Q: What does r2SCAN meta-GGA give for LaY$_{3}$Ag$_{2}$ in No. 123?
A: The bulk elastic modulus is 47 GPa.

Task: estimate the PET-MAD-S 1.6 (machine-learned potential) result for Sr$_{2}$IrN$_{2}$ in No. 139.
Answer: bulk elastic modulus 73 GPa

Task: estimate the DFT (PBEsol) result for LaSc$_{3}$Co$_{4}$Ge$_{2}$Si$_{2}$ in No. 107.
Answer: bulk elastic modulus 91 GPa

Task: estimate the SevenNet-l3i5 (machine-learned potential) result for La$_{4}$B$_{2}$O$_{3}$N$_{2}$ in No. 8.
Answer: bulk elastic modulus 126 GPa

Q: What does DFT (PBEsol) give for Ba$_{3}$MoO$_{6}$ in No. 12?
A: The bulk elastic modulus is 98 GPa.

Q: What does DFT (PBEsol) give for Ca$_{2}$AgIn in No. 51?
A: The bulk elastic modulus is 40 GPa.

Q: What does HSE06 hybrid DFT give for ordered Cs$_{2}$AuAs$_{0.5}$P$_{0.5}$ in No. 38?
A: The bulk elastic modulus is 17 GPa.

Q: What does PET-OMat-S (machine-learned potential) give for ordered Zr$_{1.5}$Ti$_{2.5}$AuAg in No. 44?
A: The bulk elastic modulus is 109 GPa.

Task: estimate the PET-OMAD-S (machine-learned potential) result for ordered Ga$_{0.5}$Al$_{0.5}$P$_{0.5}$Sb$_{0.5}$ in No. 8.
Answer: bulk elastic modulus 63 GPa

Q: What does r2SCAN+rVV10 give for ordered AlSiTe$_{0.5}$Se$_{0.5}$ in No. 10?
A: The bulk elastic modulus is 35 GPa.

Task: estimate the rVV10 result for GeGaSbSe in No. 156 (remark: doubtful: it relaxed to a cell whose proportions differ from the given one's by over 8%).
Answer: bulk elastic modulus 33 GPa

Q: What does DFT (PBEsol) give for Ti4Nb3WCu4 in I4mm?
A: The bulk elastic modulus is 163 GPa.

Q: What does DFT (PBEsol) give for Cs2AgFeCl6 in Fm-3m (remark: not the ground state)?
A: The bulk elastic modulus is 36 GPa.

Q: What does DFT (PBEsol) give for LiTl$_{2}$TiCl$_{6}$ in No. 164?
A: The bulk elastic modulus is 13 GPa.

Q: What does PET-OMat-S (machine-learned potential) give for LaZrNi$_{2}$Ge$_{2}$ in No. 164?
A: The bulk elastic modulus is 103 GPa.

Q: What does DFT (PBEsol) give for Mg$_{4}$Ag$_{5}$AuInHg in No. 10?
A: The bulk elastic modulus is 83 GPa.